First-principles data

PBE predicts that a CuAl5(001) slab [No. 10] (13.3 Å slab) has an E_vac − EF of 4.1 eV. PBEsol predicts that a neutral O-site vacancy (V_O) (next to 1 Ti and 2 Zr) in ordered Hf0.25Zr0.5Ti0.25O2 [No. 65] (supercell size: 24 atoms) has an average outward relaxation of the first-neighbor shell around the defect of 0.024 Å and a maximum displacement of a host atom from its unrelaxed position of 0.156 Å. PBEsol gives a Ge3C(11-20) slab [No. 160] (5.4 Å slab) an average distance from each atom to its closest neighbor of 2.093 Å, an extent of the slab's atomic coordinates along the surface normal of 4.794 Å and a smallest interatomic separation of 1.907 Å. PBEsol+D3(BJ) predicts that Zn4Te2SeS [P-42m] has a bulk modulus of 58 GPa. revPBE predicts that NbSiC2 [No. 156] has a DOS within ~0.4 eV of EF of 0.361 states/eV per atom. PBE gives a NbMoAs2(010) slab [No. 11] (5.2 Å slab) an average distance from each atom to its closest neighbor of 2.492 Å, an extent of the slab's atomic coordinates along the surface normal of 3.800 Å and a smallest interatomic separation of 2.363 Å. PBEsol+D3(BJ) predicts that the (010) surface of GaAlAs2 [Pmc21] (6.9 Å film) has an E_vac − E_VBM of 5.2 eV. vdW-DF-C09 predicts that a neutral C-site vacancy (V_C) in 2H-SiC [No. 186] (Si-rich limit, 48-atom supercell) (remark: doubtful: it includes the strain energy of another functional's geometry) has a defect formation enthalpy ΔHf of 4.4 eV. MACE-MPA-0+D3(BJ) (machine-learned potential) gives MgHg2Zn3O6 [No. 5] a cell volume per atom of 14 Å³ per atom. PBE predicts that substitutional N on the C site (N_C) (site 2 of 5) in ordered Sn0.2Si0.8C [No. 160] (substitution level 1/15) has a lattice parameter along the a axis of 3.187 Å, a c of 39.34 Å, a ⟨dNN⟩ (dopant site, 4-fold coordination) of 1.957 Å and a relative change in mean atomic volume of -0.614 %. r2SCAN predicts that a ZnSnO3(001) slab [No. 12] (7.6 Å slab) (remark: doubtful: it includes the strain energy of another functional's geometry) has a surface energy σ of 1.0 J/m^2. PET-OMat-S (machine-learned potential) predicts that MnCdV2O7 [No. 5] has a bulk modulus of 83 GPa.